formula, symmetry, functional, remark, mixing enthalpy with respect to Immm Sr₃SiCl₂ and Immm Pb₃SiCl₂ [meV atom⁻¹]
monoclinic SrPb₂SiCl₂, C2/m, PET-MAD-S 1.6 (machine-learned potential), doubtful: the cell and its end members may not have kept one structure, -180.4